RPBE at r2SCAN's lattice gives a defect pair of substitutional Hf on the Si site and a Si-on-N antisite in β-trisilicon tetranitride (defect charge +3, Cs point symmetry) (remark: further local modes may be missing) a smallest bond length r(Si–N) at the defect centre of 1.667 Å.